Simulation summary

the ZnRuO4 (001) surface in P2/c, #13 (7.5 Å film) was studied in optPBE-vdW (remark: doubtful: it includes the strain energy of another functional's geometry), where its surface formation energy equals 1.10 J/m². Within SevenNet-0 (machine-learned potential), GaCo2Ge in Fm-3m, #225 is found to have a ΔE_f of -0.21 eV per atom. A V(Te)⁰ center (3-fold site) in NiCa2Te4O10Cl2 in P-1, #2 (38-atom cell) was studied in PBEsol+DMFT, where its largest long-lived d-shell local moment in the paramagnetic state equals 1.031 μB and its maximum instantaneous local moment of a d shell equals 1.553 μB. A Se(N) center (site 1 of 2) in anti-bixbyite Zn3N2 (1 in 16) was studied in GGA-PBEsol, where its theoretical gap between the highest occupied and lowest unoccupied levels equals 0.000 eV. A V(Sr)⁰ center in Ag6Sr2Ba in P6/mmm, #191 (27-atom cell, from the pure elements) was studied in HSE (remark: doubtful: it includes the strain energy of another functional's geometry), where its ΔE_f equals 2.52 eV. Within MS-B86bl, a Ta(W) center in Ti2WSiC4 in P3m1, #156 (1 in 4) (remark: doubtful: it includes the strain energy of another functional's geometry) is found to have an energy of substitution of -1.42 eV. A V(Cl)⁰ center in BiAgFr2Cl6 in Fm-3m, #225 (30-atom cell) was studied in r2SCAN+D4, where its total magnetic moment per cell equals 1 μB and its maximum site-projected spin moment equals 0.349 μB. Within vdW-DF-cx, a V(Ti)⁰ center (site 2 of 2) in Ti2LaNaO6 in R3, #146 (40-atom cell) is found to have a total magnetic moment per cell of 3.998 μB and a maximum site-projected spin moment of 0.745 μB. Within r²SCAN, H2CuSeO5 in P-1, #2 is found to have a theoretical gap between the highest occupied and lowest unoccupied levels of 1.358 eV. the Pb4SSe3 (001) surface in P2_1/m, #11 (12.1 Å film) was studied in TASK, where its valence band maximum below the vacuum level equals 4.47 eV. Within SevenNet-0 (machine-learned potential), Ga3NiCo2 in P-3m1, #164 is found to have a bulk elastic modulus of 174 GPa. Within r2SCAN+D3(BJ)-ATM, a Ca(Nb) center in zeta-Nb2O5 (1 in 8) is found to have a total magnetic moment per cell of 3 μB and a maximum site-projected spin moment of 1.022 μB.